Crystal; Method; Remark; Result
formation of Al(CH3CH(CH2)CH3)3F* and TiF3* from Al(CH3CH(CH2)CH3)3* and TiF4* on the Al termination of γ-TiAl(110); rev-vdW-DF2; "a lower path, on which other bonds change too, may exist; a much lower path may exist; further bonds break past the saddle"; "Ti-F bond length in the transition state (breaking bond) 2.33 Å; r(Al···F) of the newly forming bond in the transition structure 2.57 Å; magnitude of the imaginary frequency at the transition state in the rigid-slab approximation 72 cm-1; net Bader charge of the adsorbate at the transition state -1.86 e; E_ZPE(TS) − E_ZPE(IS) -0.03 eV"
the reaction Ti(HF)(NH)F3* → Ti(NH)F3* + HF* on N/Ti-terminated TiN(100); rev-vdW-DF2; "freeing the products takes more than this barrier; a reactant or product has no intact minimum"; "Ti-F bond length in the transition state (breaking bond) 3.49 Å; magnitude of the imaginary frequency at the transition state in the rigid-slab approximation 39 cm-1; net Bader charge of the adsorbate at the transition state -1.17 e; E_ZPE(TS) − E_ZPE(IS) 0.00 eV"